{"formula": "monoclinic Pt₃Si", "case": "Bi at the Si position, site fraction 1/8", "xc": "r²SCAN", "energy of substitution [eV]": 3.2}